formula  symmetry  method  density of states within about 0.2 eV of the Fermi energy [states/eV per atom]  mean Fermi speed [10⁵ m/s]
Au1 Nb1  #67  BLYP  0.630  4.837